Calculated properties

## In2S3 bilayer (α-In2Se3 type) with the upper layer fourfold side down on the lower layer fourfold side up, sliding from AcBbA BcCaB to AcBbA CaAbC, biaxial strain of -4%, stacking sequence read from the bottom up, capital letters denote anions
r2SCAN+rVV10 results
remark: not checked against measurements; a layer's own planes slip at some shifts, so it may keep its form only by symmetry; a change to the β form may be easier than sliding
interlayer sliding barrier: 15.07 meV per unit cell
sliding energy barrier per unit area: 1.262 meV Å⁻²

## 2L BN (parallel stacking, Ab Bc → Ab Ca sliding), under 8 GPa of vertical compressive stress, atomic planes lettered upward, capitals mark anions
optB86b-vdW results
remark: not checked against measurements; this method probably binds layers somewhat too strongly
interlayer sliding barrier: 13.64 meV per unit cell
sliding energy barrier per unit area: 2.500 meV Å⁻²

## an antiparallel bilayer of MgCl2 on PtSe2 sliding from AbC AcB to AbC BaC stacking, sites lettered from the bottom, anions in capitals, strained to a common lattice
r2SCAN+rVV10 results
remark: not checked against measurements
E_b for sliding out of AbC BaC stacking: 12.93 meV per unit cell
sliding barrier per area out of AbC BaC stacking: 1.114 meV Å⁻²
E_b for sliding out of AbC AcB stacking: 10.31 meV per unit cell
peak interlayer shear stress out of AbC BaC stacking: 255 MPa